Rh2Ni in P-3m1, (10-10) surface, 4.6 Å film by PBEsol+DMFT => largest local d moment surviving at long times in the paramagnet 0.554 μ_B, largest instantaneous d-shell magnetic moment 1.336 μ_B, quasiparticle mass enhancement 1/Z 1.781
MnAgO₂ in C2/m, (100) facet, 10.7 Å thick film by LDA (remark: not the ground state) => E_vac − EF 4.89 eV